{"formula": "TaZr2Te6", "sg": "P-3m1", "xc": "r2SCAN+D3(BJ)", "crystal density [g/cc]": 7.088, "average nearest-neighbor distance [Å]": 2.863, "a [Å]": 3.883, "cell parameter along the c axis [Å]": 20.25, "mean Te-site bond distance (CN = 3) [Å]": 2.864}
{"formula": "KAgCaSeS", "sg": "P-1", "xc": "DFT (r2SCAN)", "crystal density [g/cc]": 3.266, "average nearest-neighbor distance [Å]": 2.641, "a [Å]": 5.513, "unit-cell parameter b [Å]": 7.417, "cell parameter along the c axis [Å]": 7.601, "mean Ca-site bond distance (CN = 4) [Å]": 2.823}
{"formula": "Cd2ZnS3", "sg": "P3m1", "xc": "hybrid DFT (HSE06)", "crystal density [g/cc]": 4.532, "average nearest-neighbor distance [Å]": 2.446, "a [Å]": 4.045, "cell parameter along the c axis [Å]": 9.992, "mean S-site bond distance (CN = 4) [Å]": 2.486}
{"formula": "V3NbRu2", "sg": "P4/mmm", "xc": "DFT (r2SCAN)", "crystal density [g/cc]": 8.812, "average nearest-neighbor distance [Å]": 2.624, "a [Å]": 3.025, "cell parameter along the c axis [Å]": 9.220, "mean Nb-site bond distance (CN = 8) [Å]": 2.671}
{"formula": "Mg2Hg2ZnS5", "sg": "R3m", "xc": "DFT (r2SCAN)", "crystal density [g/cc]": 4.805, "average nearest-neighbor distance [Å]": 2.449, "a [Å]": 4.035, "cell parameter along the c axis [Å]": 49.67, "mean Mg-site bond distance (CN = 4) [Å]": 2.451}
{"formula": "Zr3Si5", "sg": "P-62m", "xc": "DFT (r2SCAN)", "crystal density [g/cc]": 5.148, "average nearest-neighbor distance [Å]": 2.544, "a [Å]": 6.380, "cell parameter along the c axis [Å]": 3.790, "mean Zr-site bond distance (CN = 10) [Å]": 2.855}
{"formula": "SrPbBrCl3", "sg": "Pmm2", "xc": "DFT (r2SCAN)", "crystal density [g/cc]": 4.458, "average nearest-neighbor distance [Å]": 3.027, "a [Å]": 5.005, "unit-cell parameter b [Å]": 5.035, "cell parameter along the c axis [Å]": 7.109, "average nearest-neighbor distance around Cl (CN = 4) [Å]": 3.066}
{"formula": "Mg4SnS4Te", "sg": "R3m", "xc": "DFT (r2SCAN)", "crystal density [g/cc]": 3.807, "average nearest-neighbor distance [Å]": 2.679, "a [Å]": 3.841, "mean Mg-site bond distance (CN = 6) [Å]": 2.686}
{"formula": "LiC2S2", "sg": "C2/m", "xc": "hybrid DFT (HSE06)", "crystal density [g/cc]": 1.656, "average nearest-neighbor distance [Å]": 1.744, "a [Å]": 7.496, "unit-cell parameter b [Å]": 11.02, "cell parameter along the c axis [Å]": 4.713, "first-shell ⟨d⟩ at the S site [Å]": 1.654}
{"formula": "AuAsS", "sg": "Pnma", "xc": "DFT (r2SCAN)", "crystal density [g/cc]": 7.389, "average nearest-neighbor distance [Å]": 2.307, "a [Å]": 12.07, "unit-cell parameter b [Å]": 3.868, "cell parameter along the c axis [Å]": 5.854, "mean Au-site bond distance (CN = 4) [Å]": 2.516}
{"formula": "Nb2W2C3", "sg": "Imm2", "xc": "DFT (r2SCAN)", "crystal density [g/cc]": 11.73, "average nearest-neighbor distance [Å]": 2.127, "a [Å]": 4.366, "unit-cell parameter b [Å]": 4.406, "cell parameter along the c axis [Å]": 8.673, "first-shell ⟨d⟩ at the Nb site [Å]": 2.186}
{"formula": "Li2CdSiSe3Te", "sg": "Cm", "xc": "hybrid DFT (HSE06)", "crystal density [g/cc]": 4.237, "average nearest-neighbor distance [Å]": 2.421, "a [Å]": 8.378, "unit-cell parameter b [Å]": 8.220, "cell parameter along the c axis [Å]": 7.169, "angle between the a and c axes of the conventional cell [deg]": 124.5}
{"formula": "In2Al2AsBi3", "sg": "P-4m2", "xc": "DFT (r2SCAN)", "crystal density [g/cc]": 6.296, "average nearest-neighbor distance [Å]": 2.732, "a [Å]": 4.504, "cell parameter along the c axis [Å]": 12.81, "mean Bi-site bond distance (CN = 4) [Å]": 2.830}
{"formula": "ZrTi3O2S2", "sg": "P3m1", "xc": "DFT (r2SCAN)", "crystal density [g/cc]": 5.345, "average nearest-neighbor distance [Å]": 2.259, "a [Å]": 3.219, "cell parameter along the c axis [Å]": 11.46, "mean O-site bond distance (CN = 6) [Å]": 2.203}
{"formula": "Zn3SO2", "sg": "Pm", "xc": "hybrid DFT (HSE06)", "crystal density [g/cc]": 5.046, "average nearest-neighbor distance [Å]": 2.039, "a [Å]": 5.880, "unit-cell parameter b [Å]": 3.461, "cell parameter along the c axis [Å]": 8.650, "angle between the a and c axes of the conventional cell [deg]": 103.4}
{"formula": "Zr2NbPd", "sg": "P4/mmm", "xc": "DFT (r2SCAN)", "crystal density [g/cc]": 8.198, "average nearest-neighbor distance [Å]": 2.925, "a [Å]": 3.371, "cell parameter along the c axis [Å]": 6.807, "mean Pd-site bond distance (CN = 14) [Å]": 3.119}
{"formula": "Ge2Sn3", "sg": "Imma", "xc": "DFT (r2SCAN)", "crystal density [g/cc]": 5.528, "average nearest-neighbor distance [Å]": 2.647, "a [Å]": 4.395, "unit-cell parameter b [Å]": 4.395, "cell parameter along the c axis [Å]": 31.19, "mean Sn-site bond distance (CN = 4) [Å]": 2.733}
{"formula": "AgInSiTe4", "sg": "I-4", "xc": "DFT (r2SCAN)", "crystal density [g/cc]": 5.557, "average nearest-neighbor distance [Å]": 2.618, "a [Å]": 6.182, "cell parameter along the c axis [Å]": 11.90, "first-shell ⟨d⟩ at the Te site [Å]": 2.536}
{"formula": "stannite-type Cu2HgSnS4", "xc": "DFT (r2SCAN)", "crystal density [g/cc]": 5.592, "average nearest-neighbor distance [Å]": 2.357, "a [Å]": 5.588, "cell parameter along the c axis [Å]": 10.93, "mean Hg-site bond distance (CN = 4) [Å]": 2.570, "measured": "density 5.56 g/cm³ (tetragonal), a = 5.576, c = 10.871 Å (stannite, 300 K)"}
{"formula": "W3Al2Si4", "sg": "C2", "xc": "DFT (r2SCAN)", "crystal density [g/cc]": 9.535, "average nearest-neighbor distance [Å]": 2.537, "a [Å]": 4.686, "unit-cell parameter b [Å]": 8.154, "cell parameter along the c axis [Å]": 6.543, "angle between the a and c axes of the conventional cell [deg]": 90.17}
{"formula": "HfPdAgSn", "sg": "F-43m", "xc": "DFT (r2SCAN)", "crystal density [g/cc]": 11.54, "average nearest-neighbor distance [Å]": 2.881, "a [Å]": 6.653, "mean Sn-site bond distance (CN = 8) [Å]": 2.881}
{"formula": "AgMgCuS2", "sg": "Pccm", "case": "at 1.5 GPa", "xc": "DFT (r2SCAN)", "crystal density [g/cc]": 4.473, "average nearest-neighbor distance [Å]": 2.313, "mean Ag-site bond distance (CN = 6) [Å]": 2.734}
{"formula": "Ta3NbMo2", "sg": "P4/mmm", "xc": "DFT (r2SCAN)", "crystal density [g/cc]": 13.39, "average nearest-neighbor distance [Å]": 2.788, "a [Å]": 3.229, "cell parameter along the c axis [Å]": 9.839, "mean Nb-site bond distance (CN = 8) [Å]": 2.869}
{"formula": "MgHgSiGeAs4", "sg": "I-4", "xc": "hybrid DFT (HSE06)", "crystal density [g/cc]": 5.336, "average nearest-neighbor distance [Å]": 2.440, "a [Å]": 5.920, "cell parameter along the c axis [Å]": 11.11, "average nearest-neighbor distance around Si (CN = 4) [Å]": 2.364, "average nearest-neighbor distance around Ge (CN = 4) [Å]": 2.443}